Simulation summary

H2O(ads) on NiSi(111) with Ni/Si termination by r2SCAN+rVV10//rev-vdW-DF2 (remark: the same calculation in rev-vdW-DF2 missed its lab check) => chemisorption or physisorption energy (negative if bound) -0.78 eV
CH2CHCHCCCH2 adsorbed on Al/Ir-terminated IrAl(110) by rev-vdW-DF2 (remark: this method missed its lab check) => chemisorption or physisorption energy (negative if bound) -3.45 eV, ΔE_form (ref. CH4(g) and H2(g)) 5.90 eV
adsorbed SiH3(NiPr2) on an isolated S-deficient MoS2 monolayer, one out of every 16 upper-face S atoms being absent, coverage 0.72 per nm², intact by r2SCAN+rVV10 (remark: not checked against measurements) => E_slab+ads − E_slab − E_ads,free -0.54 eV
Zr(NEtMe)4 adsorbed on bare bixbyite In2O3(111), coverage 0.56 per nm², intact by rev-vdW-DF2//r2SCAN+rVV10 (remark: not checked against measurements) => E_slab+ads − E_slab − E_ads,free -2.55 eV
SiMe3(OH) adsorbed on Si(100)-(2×1), with one H on each dimer atom, coverage 0.85 per nm², intact by RPBE-D3//r2SCAN+rVV10 (remark: not checked against measurements) => E_slab+ads − E_slab − E_ads,free -0.35 eV
SiMe3(OEt) adsorbed on hydroxylated anatase TiO2(001), with 4.7 terminal OH per nm², coverage 0.78 per nm², intact by HSE06-D3//r2SCAN+rVV10 (remark: not checked against measurements; the real surface's reconstruction is left out) => E_slab+ads − E_slab − E_ads,free -1.04 eV
Hf(NEt2)4 adsorbed on amorphous Al2O3 with 7.2 OH per nm², coverage 0.45 per nm², intact by r2SCAN+rVV10 (remark: not checked against measurements; one small patch, and a learned potential made the glass; the surface is metastable, as it has a lower form; at best metastable, as a reacted form is lower in r2SCAN+rVV10) => E_slab+ads − E_slab − E_ads,free -1.46 eV
Cr(CO)6 on clean Ru(0001), coverage 0.99 per nm², intact by r2SCAN+rVV10 (remark: this method missed its lab check; at best metastable, as a reacted form is lower in r2SCAN+rVV10) => E_slab+ads − E_slab − E_ads,free -3.48 eV